{"formula": "brownmillerite GaFeCa2O5", "xc": "r²SCAN+U", "mean onsite force constant of the calcium atoms [N/m]": 128, "mean onsite force constant of the iron atoms [N/m]": 260, "mean onsite force constant of the gallium atoms [N/m]": 362, "mean onsite force constant of the oxygen atoms [N/m]": 189}